## amorphous phase of In-Ga-Zn-O with 1:2:1 cation stoichiometry, O atom (neighbours Ga at 1.86 Å (which has 4 O), Ga at 1.86 Å (5 O), In at 2.25 Å (6 O)), defect-free, melt-quenched sample 7
r2SCAN ΔSCF results
remark: not checked against measurements; a learned potential made the glass
core-level O 1s binding-energy shift (relative to its element's mean in the defect-free film): -0.20 eV

## zinc-blende gallium monophosphide [No. 216], S_P-V_Ga, charge -1, spin 1/2, about Cs symmetry, nucleus: Ga with 4 P at 2.34 to 2.38 Å, 2.34 Å from the atom with the most spin, mean of 2 alike
DD-PBE0 on HSE06 geometries results
net spin on the atom (in its Voronoi cell): 0.006 electrons

## gaseous Ru(C2H4)(CO)3, name: tricarbonyl(ethylene)ruthenium
G0W0@ωB97X-D3(BJ)//ωB97X-D3(BJ) results
remark: not checked against measurements
binding energy of occupied level 1 (counted from the highest, with levels of like energy grouped): 8.0 eV
binding energy of occupied level 2 (counted from the highest, with levels of like energy grouped): 8.6 eV
binding energy of occupied level 3 (counted from the highest, with levels of like energy grouped): 9.1 eV
binding energy of occupied level 4 (counted from the highest, with levels of like energy grouped): 10.2 eV
binding energy of occupied level 5 (counted from the highest, with levels of like energy grouped): 11.3 eV
binding energy of occupied level 6 (counted from the highest, with levels of like energy grouped): 13.4 eV

## α-In₂Se₃-type In₂SSe₂ monolayer ordered Se-In-S-In-Se upward, AbCaB stacking with sixfold metals and central anion centred, polar-form lattice
r2SCAN+rVV10 results
remark: not checked against measurements
energy relative to the polar form: 167.10 meV per 5-atom cell

## scandium trialuminide [No. 221], substitutional W solute on the Al site at a coherent (111) twin boundary, mirror-type twin boundary
PBEsol on rescaled r2SCAN geometries (VASP) results
remark: not checked against measurements
segregation energy (on the site nearest the fault plane, negative if bound): -0.092 eV

## oxidation of the Si–H bond in the SiGe cluster model SiH₂(GeH₃)–H by ClO⁻ in water, 3 extra explicit H2O, [etchant] = 1 M, multistep oxidation pathway
ωB97M-V/SMD//B3LYP-D4 results
remark: this method missed its lab check; only the oxidant's O transfer was searched, and its Cl transfer may be much faster
Gibbs energy barrier at 25 °C (largest rise from the reactants or any minimum reached first): 93.3 kJ/mol
log10 of the Eyring rate per bond in s⁻¹ (25 °C, 1 mol/L of etchant): -3.5
log10 of the second-order Eyring rate constant per bond in L mol⁻¹ s⁻¹ (25 °C, dilute limit): -3.5

## an extra O atom in amorphous W50Si20N30, mean over cells
r2SCAN on a learned potential's geometries results
remark: an unconverged hop may be higher; a learned potential made the glass
mean hop length along the easiest endless path: 1.5 Å

## interstitial O near the a-HfO₂/a-InGaZnO₄ interface, in a-InGaZnO₄, 0.7 Å from interface 1, nearest neighbours 1 In + 1 O (q = +1) and 1 Ga + 1 In + 1 Zn (q = -2)
HSE06 hybrid DFT results
remark: one site in one model; the glass itself may hold the carrier; includes a wider rearrangement of the stack; the defect moves or rebonds away from this site; not converged with the cell's size; its depth differs with its charge; this method missed its lab check; includes rebonding
mass-weighted displacement ΔQ between the charge states (0/-2): 25.5 amu^½ Å

## InGaZnO₄ in the R3m structure with 11.1% Te occupancy of the Ga positions (dopant density 1.4×10²¹ cm⁻³), crystal with separate Ga and Zn layers, neutral dopants in a periodic supercell, undoped r2SCAN lattice parameters, Cs site symmetry, without SOC
TASK on r2SCAN geometries results
remark: not checked against measurements
calculated band gap of the undoped host: 2.671 eV

## wurtzite ZnO [P63mc], Mo on Zn's site, charge +2, spin 1, about C3v symmetry, nucleus: Zn with 4 O at 1.92 to 2.13 Å, 3.05 Å from the atom with the most spin, mean of 3 alike
HSE06 hybrid DFT results
quadrupole coupling eQVzz/h of ⁶⁷Zn: 33.5 MHz
field-gradient asymmetry η: 0.18
net spin on the atom (in its Voronoi cell): 0.007 electrons
net s spin on the atom (in its PAW sphere): 0.004 electrons
net p spin on the atom (in its PAW sphere): 0.001 electrons
net d spin on the atom (in its PAW sphere): 0.002 electrons

## hydroxylated (101) face of α-cristobalite SiO₂ with 4.9 OH nm⁻² present as single silanols, loss peak (mostly the O-H stretch of OH bonded to Sn; the higher in wavenumber of 2 such) in the infrared difference spectrum (after less before, reacting groups only, field normal to the surface, 20 cm-1 line width) of the step Sn-O-H* + HfCl4 → Sn-O-HfCl3* + HCl (earlier: SnCl4 binds at O-H and loses Cl as HCl, then H2O replaces the grafted group's Cl with OH, releasing HCl (three times)), 1.6 nm² surface cell
r2SCAN+rVV10 results
remark: not checked against measurements; the product may have lower forms
infrared intensity lost (per cell, as that of one line of the same height): 30 km/mol

## diamond-cubic germanium [No. 227], Bi_Ge-P_Ge, spin state with total moment 0 μB for defect charge +2 and 1 μB for defect charge +1
HSE06 hybrid DFT results
remark: one charge is never the lowest (negative U); the pair isn't bound at some charges; from an extrapolated curve; such values missed their lab check
relaxation energy (charge +1, from the geometry of charge +2): 0.13 eV
Huang Rhys factor (charge +1, from the geometry of charge +2): 12

## Al3 Pt2 [No. 164], isolated 0.52 nm thick (0001) slab, 5 atomic layers thick, Al surface and Pt subsurface layers on each side, 0.97 Å apart before relaxation
r2SCAN meta-GGA results
relaxed interlayer spacing (layers 1 and 2 from the top): 0.750 Å
relaxed interlayer spacing (layers 2 and 3 from the top): 0.941 Å
relaxed interlayer spacing (layers 3 and 4 from the top): 0.941 Å

## 2H-WS2 (P63/mmc) with Ge on 2.08% of the S sites (7.7×10²⁰ cm⁻³), bulk layered crystal, periodic array of neutral dopants, at the undoped r2SCAN+rVV10 lattice, site symmetry 3m, no spin-orbit coupling
LAK on r2SCAN+rVV10 geometries results
remark: not checked against measurements; another form is close in energy, and other methods may prefer it; other states lie between the host-like edges
calculated change in the band gap on doping (between the host-like band edges): -0.054 eV

## surface obtained by adding 4.6 O atoms per nm² to bare Cu(111), recoil ejection of Cu from the surface, Cu kicked along the outward surface normal, bonded to the surface by 9 Cu-Cu and 1 Cu-O bonds, 1.10 Å beneath the topmost atom, 0.66 nm² supercell, T = 0 K
RPBE on r2SCAN geometries results
remark: the same calculation in r2SCAN missed its lab check on differences between elements' cohesive energies
frozen-atom removal energy (to take neutral Cu far away with every atom frozen): 3.81 eV

## substitutional Fe on the Mo site next to Se vacancy in freestanding 2H-MoSe₂ monolayer
HSE06 hybrid DFT results
remark: such values missed their lab check
transition level above valence band (+1/0): 0.25 eV
transition level below conduction band (+1/0): 1.73 eV
transition level relative to the vacuum level (+1/0): -5.48 eV
transition level above valence band (0/-1): 1.31 eV
transition level below conduction band (0/-1): 0.66 eV
transition level relative to the vacuum level (0/-1): -4.41 eV

## amorphous GeO2, one H2O molecule, at one cell's bottleneck, in a ring of 11 Ge and 11 O atoms, centred 2.18 Å from the nearest atom of the undisturbed glass, closest contact H to O 1.89 Å
r2SCAN+rVV10 results
remark: a learned potential made the glass
length of the hop over the barrier: 2.1 Å
largest net move of an atom of the glass in the hop over the barrier: 0.8 Å
barrier of that single hop from its shallower side (at coarser settings): 0.44 eV
barrier of that single hop from its deeper side (at coarser settings): 0.46 eV

## amorphous phase of In-Ga-Zn-O with 4:2:3 cation stoichiometry, O atom (bonded to 3 In and 1 Zn; 3.11 Å from the defect) at an O vacancy with one H 3.5 Å away (charge -1; as H on metal; the missing O was bonded to 3 In and 1 Zn; the metals nearest to the vacant site are In at 1.9 Å, In at 2.2 Å, In at 2.2 Å, In at 2.4 Å and Zn at 2.9 Å)
LAK on r2SCAN geometries results
remark: such values missed their lab check; a learned potential made the glass; it may ionize in a larger cell; metals trap two of the electrons, and in HSE06 such forms are almost never as stable as charge +1
quadrupole coupling C_Q of ¹⁷O: 2.19 MHz

## monoclinic zirconium(IV) oxide [No. 14], C_O-Mg_Zr, charge +1, spin 1/2, on the O site with 3 Zr at a mean 2.09 Å, about C1 symmetry, nucleus: Mg with 4 O at 1.95 to 2.05 Å and 1 C at 2.10 Å, part of the defect, 2.1 Å from the atom with the most spin
r2SCAN on HSE06 geometries results
remark: this charge is never the stable one
net spin on the atom (in its Voronoi cell): 0.077 electrons

## surface obtained by adding 4.8 F atoms per nm² to bare Al(111), recoil ejection of F from the surface, 0.83 nm² slab at 0 K, outermost F launched along the outward normal, 1 bond to substrate Al
r2SCAN molecular dynamics results
remark: this method missed its lab check on differences between elements' cohesive energies
threshold recoil energy: 7.98 eV
ratio of the threshold recoil energy to the frozen-atom removal energy: 1.13

## Ge-O bond-breaking step in wet etching of SiGe (modeled by the Ge(SiH₃)₃-OH cluster) by liquid water, direct pathway with no adduct intermediate, in pure water, 3 extra water molecules treated explicitly
ωB97M-V/SMD//B3LYP-D4 results
remark: this method missed its lab check
Gibbs energy of the reactant complex relative to the separated reactants (25 °C): 14.5 kJ/mol
Gibbs energy of the transition state relative to the separated reactants (Ge-O forms, Ge-O breaks and 4 H transfers, 25 °C): 107.4 kJ/mol
Gibbs energy of the product complex relative to the separated reactants (25 °C): 12.0 kJ/mol

## aqueous [NiCl(H2O)5]²⁺, octahedral, doublet
ωB97M-V/SMD//B3LYP-D4 with no outer waters results
remark: spin-contaminated
intrinsic atomic orbital charge on Ni: 1.49 e
intrinsic atomic orbital charge on the Cl ligand: -0.33 e
mean intrinsic atomic orbital charge per water ligand: 0.17 e
intrinsic atomic orbital charge on the most positive H: 0.456 e
spin population on Ni: 1.17

## RhSi thermal ALD with sequential Rh(CH₂CHCH₂)(CO)₂, SiHCl₃ and H₂ pulses on Si-terminated RhSi(011) (MnP-type cell with b < a < c), doses: 10 Pa for 2 s then 100 Pa for 10 s then 100 Pa for 10 s, with 5 s purges
a mean-field microkinetic model on RPBE//rev-vdW-DF2 (worse than guessing on published processes) results
remark: this model missed its lab check; growth from the precursor alone may be false; the model has no sink for the precursor's carbon, so any that stays limits growth; self-limited growth, off the film's composition
net Si growth per cycle (200 °C): 0.00 atoms/nm²

## reaction Ti(cyclo[CCHCHCHCH])* → Ti* + cyclo[CCHCHCHCH]* on Al-terminated γ-TiAl(110) precovered with 15.3 Al per nm², supercell area of 1.37 nm²
harmonic transition-state theory on r2SCAN+rVV10//rev-vdW-DF2 results
remark: the same calculation in rev-vdW-DF2 missed its lab check on clean surfaces' barriers; the energy of spin polarization is rev-vdW-DF2's; the barrier may be far too high, as the path may not begin at the reactant's lowest pose; only an estimate, as no saddle converged; the slab's lower magnetic state isn't used
log10 of the backward rate constant in s⁻¹ (300 °C, per site at unit coverages): 11.0